DFT results

## AgHg2BSe4 (space group No. 82)
r²SCAN+rVV10 results
Vzz at the B nucleus: -0.03 ×10²¹ V/m²
magnitude of e²qQ/h at the B site: 0.029 MHz
highest nuclear quadrupole resonance frequency of boron: 0.015 MHz

## Nb-Au compound Nb7Au (space group No. 123)
r²SCAN results
Vzz at the Au nucleus: 17.9 ×10²¹ V/m²
Au-site field-gradient asymmetry parameter: 0.00
magnitude of e²qQ/h at the Au site: 237 MHz
highest nuclear quadrupole resonance frequency of gold: 119 MHz

## Ba-Pd-Pt compound Ba6PdPt2 (space group No. 162)
r²SCAN+rVV10 results
Vzz at the Pt nucleus: -1.35 ×10²¹ V/m²
Pt-site field-gradient asymmetry parameter: 0.00

## Zr-Pd-Au compound ZrPd12Au6 (space group No. 148)
r²SCAN results
Vzz at the Au nucleus: 1.53 ×10²¹ V/m²
Au-site field-gradient asymmetry parameter: 0.98

## Sr-Hf-Ta-Ir compound SrHfTaIr2 (space group No. 119)
r²SCAN results
Vzz at the Hf nucleus: 29.9 ×10²¹ V/m²

## Fe3Rh3Pt2 (space group Pmmm)
r²SCAN results
Vzz at the Pt nucleus: -5.39 ×10²¹ V/m²
Pt-site field-gradient asymmetry parameter: 0.70

## barium gold tin antimonide (BaAu4SnSb2) (space group No. 123)
r²SCAN+rVV10 results
Vzz at the Au nucleus: 12.8 ×10²¹ V/m²
Au-site field-gradient asymmetry parameter: 0.90

## silver iridium sulfide (AgIrS2) (space group No. 194)
r²SCAN results
Vzz at the Ir nucleus: 13.7 ×10²¹ V/m²
Ir-site field-gradient asymmetry parameter: 0.00
magnitude of e²qQ/h at the Ir site: 270 MHz
highest nuclear quadrupole resonance frequency of iridium: 135 MHz

## calcium platinum copper boride (CaPt6CuB2) (space group No. 191)
r²SCAN results
Vzz at the B nucleus: -0.18 ×10²¹ V/m²

## ytterbium gold antimonide (YbAuSb) (space group No. 186)
r²SCAN results
Vzz at the Au nucleus: 11.1 ×10²¹ V/m²
Au-site field-gradient asymmetry parameter: 0.00
magnitude of e²qQ/h at the Au site: 147 MHz
highest nuclear quadrupole resonance frequency of gold: 73.3 MHz

## strontium iridium boride (SrIr4B4) (space group No. 86)
r²SCAN results
Vzz at the Ir nucleus: -11.1 ×10²¹ V/m²
Ir-site field-gradient asymmetry parameter: 0.84

## RbAuPo2 (space group No. 127)
r²SCAN+rVV10 results
Vzz at the Au nucleus: 24.0 ×10²¹ V/m²
Au-site field-gradient asymmetry parameter: 0.25

## Nb-Ni-Ru-Ir compound NbNiRuIr (space group No. 47)
r²SCAN results
Vzz at the Ir nucleus: 11.9 ×10²¹ V/m²
Ir-site field-gradient asymmetry parameter: 0.23
magnitude of e²qQ/h at the Ir site: 235 MHz
highest nuclear quadrupole resonance frequency of iridium: 119 MHz

## SrIrP (space group P213)
r²SCAN results
Vzz at the Ir nucleus: 32.1 ×10²¹ V/m²
Ir-site field-gradient asymmetry parameter: 0.00

## Y2RhIrGa (space group Imm2)
r²SCAN results
Vzz at the Ir nucleus: -34.6 ×10²¹ V/m²
Ir-site field-gradient asymmetry parameter: 0.87

## Pd5Pt4Ge4 (space group I4/m)
r²SCAN results
Vzz at the Pt nucleus: 6.87 ×10²¹ V/m²
Pt-site field-gradient asymmetry parameter: 0.83

## La-Ag-Au compound LaAgAu4 (space group No. 216)
r²SCAN results
Vzz at the Au nucleus: -22.3 ×10²¹ V/m²
Au-site field-gradient asymmetry parameter: 0.00
magnitude of e²qQ/h at the Au site: 296 MHz
highest nuclear quadrupole resonance frequency of gold: 148 MHz

## (NH4)4HgBr6 (space group P4/mnc)
r²SCAN+rVV10 results
Vzz at the Hg nucleus: -38.5 ×10²¹ V/m²
Hg-site field-gradient asymmetry parameter: 0.00
magnitude of e²qQ/h at the Hg site: 361 MHz
highest nuclear quadrupole resonance frequency of mercury: 180 MHz

## Mn-Au-Ga compound MnAuGa (space group No. 71)
r²SCAN results
Vzz at the Au nucleus: 22.8 ×10²¹ V/m²
Au-site field-gradient asymmetry parameter: 0.37

## La-Pt-Cu-Al compound LaPtCuAl2 (space group No. 129)
r²SCAN results
Vzz at the Pt nucleus: 1.95 ×10²¹ V/m²
Pt-site field-gradient asymmetry parameter: 0.00

## Ag-Au-Al compound Ag5Au2Al (space group No. 55)
r²SCAN results
Vzz at the Au nucleus: -6.38 ×10²¹ V/m²
Au-site field-gradient asymmetry parameter: 0.13
magnitude of e²qQ/h at the Au site: 84.4 MHz
highest nuclear quadrupole resonance frequency of gold: 42.3 MHz

## Sc3Zr3IrTe2 (space group P-62m)
r²SCAN results
Vzz at the Ir nucleus: 28.8 ×10²¹ V/m²
Ir-site field-gradient asymmetry parameter: 0.00
magnitude of e²qQ/h at the Ir site: 567 MHz
highest nuclear quadrupole resonance frequency of iridium: 284 MHz

## titanium vanadium gold carbide (Ti2VAuC) (space group No. 123)
r²SCAN results
Vzz at the Au nucleus: 1.17 ×10²¹ V/m²
Au-site field-gradient asymmetry parameter: 0.11
magnitude of e²qQ/h at the Au site: 15.5 MHz
highest nuclear quadrupole resonance frequency of gold: 7.78 MHz

## La3CuGa2 (space group Pnma)
r²SCAN results
Vzz at the Cu nucleus: 8.12 ×10²¹ V/m²
Cu-site field-gradient asymmetry parameter: 0.16
magnitude of e²qQ/h at the Cu site: 43.2 MHz
highest nuclear quadrupole resonance frequency of copper: 21.7 MHz